Crystal; Case; Functional; Remark; Log10 of the rate of crossing the barrier in s⁻¹ (from the gas at 1 Torr, per free site, 300 °C); Log10 of the rate of crossing the barrier in s⁻¹ (from the gas at 1 Torr, per free site, 400 °C)
low-cristobalite SiO2(101) with 4.9 single silanol groups per square nanometre; "reaction O-SiHMe2* + O3 → O-SiMe2(OOOH)* (oxidant's insertion; following O-H* + SiH2Me2 → O-SiHMe2* + H2; the grafted Si is bonded to one O of the surface), surface cell area 1.63 nm²"; transition-state theory on r2SCAN+rVV10; "not checked against measurements; one determinant describes ozone poorly"; 4.8; 4.4